At the DFT-HSE06 level, a neutral Nb-on-Ti antisite (next to 6 Nb and 8 Ti) in TiNb (I4/mmm) (32-atom cell, Ti-rich) (remark: doubtful: it includes the strain energy of another functional's geometry) shows an E_f of -0.44 eV. At the DFT-HSE06 level, UCuGe (P-6m2) shows a density of electronic states g(E) within roughly 0.2 eV on either side of the Fermi level of 0.330 states/eV per atom, a spin polarization around the Fermi energy of -22.70 % and a highest spin magnetic moment among all atomic sites of 2.192 μB. According to r2SCAN+rVV10+SOC, Ti5Al2CN2 (R-3m) has a density of electronic states g(E) within roughly 0.4 eV on either side of the Fermi level of 0.426 states/eV per atom. According to OFR2, a vanadium dopant on a molybdenum site in TiMoAl4 (I-4m2) (substituted fraction x = 1/4) (remark: doubtful: it includes the strain energy of another functional's geometry) has a substitutional energy of -0.15 eV. At the DFT-HSE06 level, a (311) slab of PtAg3 (Pm-3m) (d_slab = 7.3 Å) shows a calculated band gap of 0.00 eV. According to DFT-HSE06, a silicon dopant on an indium site (Si_In) in Ni3Sn-type Ti3In (substituted fraction x = 1/6) has a density of electronic states g(E) within roughly 0.4 eV on either side of the Fermi level of 0.587 states/eV per atom. According to vdW-DF2, NiGaSnSiO6 (R3) (remark: doubtful) has a ΔE_f of -1.70 eV/atom. At the DFT-r2SCAN level, neutral interstitial helium (He_i) in Cs2MoBr6 (Fm-3m) (36-atom cell, chemical potentials of the pure elements) shows an E_f of 0.18 eV. At the DFT-PBEsol level, the (100) surface of YNi4Sb2 (P42/mnm) (3.7 Å film) shows a density of electronic states g(E) within roughly 0.2 eV on either side of the Fermi level of 1.377 states/eV per atom. According to r2SCAN+SOC, a neutral platinum antisite on the niobium site (Pt_Nb) in Nb2Pt9Au (P4/mmm) (24-atom cell, chemical potentials of the pure elements) (remark: doubtful: it includes the strain energy of another functional's geometry) has an E_f of 3.24 eV. According to DFT-PBEsol, a neutral oxygen interstitial (O_i) in CdO (Fm-3m) (32-site supercell, μ_O at the O-rich limit) has an E_f of 1.51 eV. According to DFT-r2SCAN, a (010) slab of LaY2ScO6 (Cm) (d_slab = 7.4 Å) has an ionization potential (IP) of 4.61 eV. According to rev-vdW-DF2, the (10-11) surface of BaGa2Ge2 (P-3m1) (10.0 Å film) has a density of electronic states g(E) within roughly 0.2 eV on either side of the Fermi level of 0.136 states/eV per atom. At the HSE12s level, RbNa2SbO4 (I-42m) shows a calculated direct gap E_g,dir of 4.847 eV. At the DFT-r2SCAN level, a (11-20) slab of HgAsP (R3m) (d_slab = 5.1 Å) shows a CBM depth below vacuum of 3.53 eV. At the WC level, a copper dopant on a manganese site (Cu_Mn) in MnV2O4 (I41/amd) (substituted fraction x = 1/4) (remark: not the ground state) shows a density of electronic states g(E) within roughly 0.4 eV on either side of the Fermi level of 0.734 states/eV per atom, a spin polarization around the Fermi energy of 85.34 %, a net spin magnetization integrated over the cell of 29.65 μB and a highest spin magnetic moment among all atomic sites of 4.448 μB. According to DFT-HSE06, a (101) slab of Ca4PtAu (P4/mmm) (d_slab = 16.2 Å) has a calculated band gap of 0.00 eV. At the MACE-MPA-0 (machine-learned potential) level, a carbon dopant on an oxygen site (C_O) in alpha-SnO (substituted fraction x = 1/16) (remark: doubtful: it includes the strain energy of another functional's geometry) shows a substitutional energy of 6.44 eV. According to DFT-PBEsol, a neutral C vacancy (next to 6 Ti) in HfTi2C2N (P3m1) (54-atom cell) has a density of electronic states g(E) within roughly 0.4 eV on either side of the Fermi level of 0.243 states/eV per atom. At the BEEF-vdW level, MgSc5Zn4 (P4/mmm) shows a density of electronic states g(E) within roughly 0.2 eV on either side of the Fermi level of 1.021 states/eV per atom. According to GW (G0W0@r2SCAN), CsCl2 (I4/mmm) has a calculated widest gap in the density of states around E_F of 4.946 eV and a calculated HOMO-LUMO energy gap ΔE_HL of 4.946 eV. According to mBEEF, Ga substituting for B in Sc2Ni6B (Fm-3m) (1 in 4) (remark: doubtful: it includes the strain energy of another functional's geometry) has a substitutional energy of 0.93 eV. According to DFT-PBEsol, a (100) slab of SrCo2Ga5 (Immm) (d_slab = 7.9 Å) has a surface energy σ of 1.31 J/m². At the DFT-HSE06 level, a (010) slab of BaBi2O6 (Fddd) (d_slab = 8.1 Å) shows an ionization potential (IP) of 7.50 eV.